DFT results

rhombohedral (R3m) InGaZnO4 in which 6.25% of the Ga is replaced by W ([W] = 7.7×10²⁰ cm⁻³) (crystal with Ga and Zn in separate layers, periodic array of neutral dopants, at the undoped r2SCAN lattice, site symmetry 3m, no spin-orbit coupling) was studied in TASK on r2SCAN geometries (remark: not checked against measurements; another form is close in energy, and other methods may prefer it), where its fraction of the conduction band edge state on tungsten equals 0.7 % and its conduction-band-edge spin splitting ΔEc (minority − majority) equals 0.035 eV.